Calculated properties

Within r2SCAN on HSE06 geometries, a Ga-for-Zr substitution next to a Sc-for-Zr substitution in monoclinic zirconia [P2<sub>1</sub>/c, no. 14] (charge -1, spin 1/2, about C1 symmetry, nucleus: Zr with 7 O at 2.05 to 2.29 Å, 4.75 Å from the atom with the most spin) (remark: this charge is never the stable one) is found to have a ⁹¹Zr quadrupole coupling constant C<sub>Q</sub> of -27.4 MHz and a N↑ − N↓ in the atom's Voronoi cell of 0.001 electrons.